DFT results

With optB88-vdW, we obtain for Ca1 Ga1 Rh2 Si1 [#107] (at 15 gigapascals) a calculated band gap of 0.0 eV.
Calculations on Ni1 O1 Zr3 [#63] (biaxially strained by +0.75% in the (010) plane) with DFT-LDA yield a calculated band gap of 0.0 eV.